Simulation summary

SiC (space group P3m1, no. 156), +2% uniaxial deformation along [1-100] | EV93 | strong-absorption onset (α = 10 μm⁻¹): 4.774 eV | reflectance at 589 nm: 21.54 % | real part of the complex refractive index at 589 nm: 2.732 | 589 nm extinction coefficient: 0.000 | real part of the complex refractive index at 193 nm: 4.018 | 193 nm extinction coefficient: 1.720 [expt.: unstrained SiC (4H, P63mc): refractive index 2.712]
BaSrCoVO6 (space group F-43m) | LDA (VWN) (remark: doubtful: the gap is so narrow that the bands may be crossed or inverted) | computed VBM–CBM gap: 0.06 eV
CuLa2Ba (space group R-3m, no. 166) | DFT (r2SCAN) | ΔHf: 0.13 eV per atom
Sr2Ca3Ir2 (space group C2/m) | DFT (r2SCAN) | mass per unit volume: 5.508 g cm⁻³ | mean distance to the closest neighbouring atom: 2.975 Å | unit-cell parameter a: 11.98 Å | cell length b: 4.283 Å | c-axis length: 8.640 Å | lattice parameter β (conventional cell): 112.4 °